DFT results

cubic caesium hexafluoroiridate(IV) (space group Fm3̄m, No. 225); AM05; net spin moment: 0.11 Bohr magnetons per atom